Simulation summary

- DyGaO3 in R3m, (01-12) surface: r2SCAN surface energy per unit area 0.90 J/m^2